First-principles data

DFT (PBE) predicts that indium gallium sulfide (InGaS3) (No. 161) has a crystal density of 4.484 g/cc, an average distance from each atom to its closest neighbor of 2.436 angstrom, a lattice parameter a of 6.446 angstrom, a c-axis length of 17.33 angstrom and an average distance from the S site to its 4 nearest neighbors of 2.588 angstrom. r2SCAN meta-GGA predicts that Hf3NbN4 (Pm-3m) has a crystal density of 12.57 g/cc, an average distance from each atom to its closest neighbor of 2.244 angstrom, a lattice parameter a of 4.488 angstrom and an average distance from the Nb site to its 6 nearest neighbors of 2.244 angstrom. DFT (PBE) predicts that Pd2Ni5 intermetallic (No. 71) has a crystal density of 9.775 g/cc, an average distance from each atom to its closest neighbor of 2.503 angstrom, a lattice parameter a of 2.633 angstrom, a b-axis lattice constant of 3.550 angstrom, a c-axis length of 18.40 angstrom and an average distance from the Pd site to its 12 nearest neighbors of 2.628 angstrom. DFT (PBE) gives Ga3AlN3Sb (No. 156) a crystal density of 5.360 g/cc, an average distance from each atom to its closest neighbor of 2.047 angstrom, a lattice parameter a of 3.192 angstrom, a c-axis length of 14.04 angstrom and an average distance from the Sb site to its 4 nearest neighbors of 3.076 angstrom. DFT (PBE) predicts that MgSnP2 (I-42d) has a crystal density of 3.333 g/cc, an average distance from each atom to its closest neighbor of 2.547 angstrom, a lattice parameter a of 5.935 angstrom, a c-axis length of 11.60 angstrom and an average distance from the Sn site to its 4 nearest neighbors of 2.543 angstrom. DFT-LDA predicts that scandium gallium nitride (ScGa5N6) (No. 156) has a crystal density of 5.753 g/cc, an average distance from each atom to its closest neighbor of 1.942 angstrom, a lattice parameter a of 3.195 angstrom, a c-axis length of 15.60 angstrom and an average distance from the Sc site to its 4 nearest neighbors of 2.023 angstrom. PBE+D3(BJ) gives TaReS3Se (No. 156) a crystal density of 8.235 g/cc, an average distance from each atom to its closest neighbor of 2.445 angstrom, a lattice parameter a of 3.276 angstrom, a c-axis length of 11.77 angstrom and an average distance from the Re site to its 6 nearest neighbors of 2.454 angstrom. DFT (PBE) gives TaAs2 (I4/mmm) a crystal density of 10.81 g/cc, an average distance from each atom to its closest neighbor of 2.783 angstrom, a lattice parameter a of 3.439 angstrom, a c-axis length of 8.592 angstrom and an average distance from the As site to its 10 nearest neighbors of 2.836 angstrom. In the lab, TaAs2 (NbAs2 type, C2/m) shows a density of 10.34 g/cm³ (X-ray density, X-ray diffraction). DFT (PBE) predicts that Co2PtAl2 intermetallic (No. 139) has a crystal density of 9.496 g/cc, an average distance from each atom to its closest neighbor of 2.511 angstrom, a lattice parameter a of 2.987 angstrom and an average distance from the Pt site to its 14 nearest neighbors of 2.790 angstrom. rVV10 gives AlB2P3 (No. 38) a crystal density of 2.050 g/cc, an average distance from each atom to its closest neighbor of 1.928 angstrom, a lattice parameter a of 7.365 angstrom, a b-axis lattice constant of 3.394 angstrom, a c-axis length of 18.35 angstrom and a mean first-shell distance ⟨R⟩ for the P site of 1.898 angstrom. PBE+D3(BJ) gives ordered MoS0.5Se1.5 (No. 156) a crystal density of 6.685 g/cc and an average distance from each atom to its closest neighbor of 2.486 angstrom. DFT (PBE) predicts that hafnium vanadium boride (Hf3VB4) (No. 6) has a crystal density of 10.80 g/cc, an average distance from each atom to its closest neighbor of 2.132 angstrom, a lattice parameter a of 4.834 angstrom, a b-axis lattice constant of 3.153 angstrom, a c-axis length of 6.354 angstrom and a conventional unit-cell parameter β of 91.62 °.